compound  symmetry  case  method  remark  result
tetragonal Zr2Ni2In intermetallic  No. 127  -  GGA-PBE  -  density of states within about 0.2 eV of the Fermi level 0.664 states/eV per atom
tetragonal VMoCo2Si2 (vanadium molybdenum cobalt silicide)  No. 115  at 3 GPa  GGA-PBEsol  doubtful  density of states within about 0.2 eV of the Fermi level 0.948 states/eV per atom
hexagonal In2CO  No. 187  -  PW91  -  density of states within about 0.2 eV of the Fermi level 0.127 states/eV per atom
NbMoC  P4/nmm  -  LDA  -  density of states within about 0.2 eV of the Fermi level 0.520 states/eV per atom
face-centered cubic iridium  -  -  PW91  -  density of states within about 0.2 eV of the Fermi level 0.892 states/eV per atom; mean Fermi velocity 8.060 10⁵ m/s
hexagonal Li2CdSi (lithium cadmium silicide)  No. 187  -  SCAN  -  density of states within about 0.2 eV of the Fermi level 0.450 states/eV per atom; mean Fermi velocity 8.324 10⁵ m/s
tetragonal Sn2TiNbO6 (tin titanium niobium oxide)  No. 123  -  LDA  -  density of states within about 0.2 eV of the Fermi level 0.280 states/eV per atom
InBi  P4/nmm  +2.4% uniaxial strain along [001], other dimensions held  PBE+D3(BJ)  -  density of states within about 0.2 eV of the Fermi level 0.280 states/eV per atom; energy relative to the unstrained cell 2.418 meV/atom; uniaxial stress, positive in tension 1.011 GPa
tetragonal NbO2 (niobium(IV) oxide)  No. 141  -1% biaxial strain in the (001) plane  PBE+D3(BJ)-ATM  -  density of states within about 0.2 eV of the Fermi level 0.233 states/eV per atom; energy relative to the unstrained cell 5.236 meV/atom; mean in-plane stress, positive in tension -7.465 GPa
cubic ordered Ge0.125Sn0.875  No. 215  -  GGA-PBEsol  -  density of states within about 0.2 eV of the Fermi level 0.077 states/eV per atom
monoclinic LaTi3Si4 (lanthanum titanium silicide)  No. 6  -3.6% biaxial strain in the (010) plane  revPBE  -  density of states within about 0.2 eV of the Fermi level 0.602 states/eV per atom
NbWS4  P-6m2  +1.6% biaxial strain in the (0001) plane  r²SCAN  -  density of states within about 0.2 eV of the Fermi level 0.443 states/eV per atom